{"formula": "rhombohedral perovskite CsGeI3", "xc": "HSE06 with spin-orbit coupling", "computed energy band gap [eV]": 0.96, "observed": "band gap = 1.6 eV"}